{"formula": "Mo(110), with half a layer of O in threefold hollows (2×1)", "case": "one impact of a neutral 15 eV Ar atom, incident along the normal, aimed at a point 0.1 Å from the middle of the widest gap between the top atoms, on a line that passes 1.57 Å from Mo 0.1 Å below the top and 1.60 Å from Mo 0.1 Å below the top, slab at 0 K", "xc": "r2SCAN molecular dynamics", "remark": "not checked against measurements; one trajectory, not a mean", "number of slab bonds that remain broken": 0.00}
{"formula": "a-SiO2 surface with 4.1 Si-CH3 moieties per nm²", "case": "one impact of a neutral 25 eV Kr atom, incident along the normal, on a line that passes 0.98 Å from H 1.2 Å above the top and 1.54 Å from H 1.4 Å above the top, slab at 0 K", "xc": "r2SCAN molecular dynamics", "remark": "not checked against measurements; a longer run might end differently; one trajectory, not a mean; a learned potential made the glass", "number of slab bonds that remain broken": 0.00}